Calculated properties

Crystal	System	Method	Remark	Result
gaseous bis(N,N'-diisopropylacetamidinato)magnesium (Mg(iPr-amd)2)	N atom (bonded to 2 C and Mg; one of 4 alike), single molecule in vacuum	r²SCAN+rVV10	-	shortest N–C bond 1.33 Å; d_max(N–C) 1.45 Å; length of the N–Mg bond 2.05 Å
amorphous phase of InGaZnO4 (270 K/ps quench)	Zn atom (bonded to 5 O; to 4 O without the defect; 2.60 Å from the defect) at interstitial H (charge -1; as a hydroxyl; nearest metals Ga at 2.5 Å, Zn at 2.6 Å, Ga at 2.6 Å, In at 2.8 Å and Ga at 3.0 Å)	DFT-r2SCAN	such values missed their lab check; a learned potential made the glass; metals trap two of the electrons, and in HSE06 such forms are almost never as stable as charge +1; includes a lasting rearrangement of the glass	⁶⁷Zn quadrupole coupling C_Q (eQV_zz/h) -33.3 MHz; η_Q 0.52
HfO2:Sc (Pca2₁, 18.8% cation-site substitution, 4.69% of O sites vacant for charge balance)	zero external stress, one special quasi-random Hf26Sc6O61 cell, domain-wall-free switching with interchange of the spacer and polar layers	HSE06 on r²SCAN+rVV10 geometries	not checked against measurements; the polar phase is strongly distorted; a more distorted form of the stress-free polar phase is lower	polarization switching barrier 45.9 meV per formula unit
Gd:ZrO2 in the antipolar Pbca phase, 6.25 cation% Gd, with compensating V_O on 1.56% of O sites	in-plane cell vectors of the polar phase's (001) plane scaled by 0% biaxial strain, own orientation of lowest energy, one special quasi-random Zr30Gd2O63 cell	DFT-PBEsol	not checked against measurements	shortest pseudocubic lattice parameter 5.052 Å; intermediate pseudocubic lattice parameter 5.077 Å; long-axis lattice parameter of the pseudocubic cell 5.262 Å